DFT results

r2SCAN meta-GGA run on monoclinic YScSe2O6F2 (No. 6) finished: mean Y-site bond distance (CN = 7) = 2.251 Å
HSE06 hybrid DFT run on monoclinic YSeO3F (No. 11) finished: mean Y-site bond distance (CN = 7) = 2.294 Å